Simulation summary

Q: What does DFT (r2SCAN) give for an extra hydrogen atom in an interstitial position near the SiO2/SiC(11-20) boundary (4H polytype) (1.8 Å inside a-SiO2 from interface 1, O coordination number 1 (q = +1) and 1 (q = -1)) (remark: one site in one model; a metastable level in HSE06; the H stays a proton, with its electrons on the stack's own atoms; the same calculation in HSE06 missed its lab check)?
A: The defect level (0/-1) above E_V of 4H-SiC is 1.11 eV.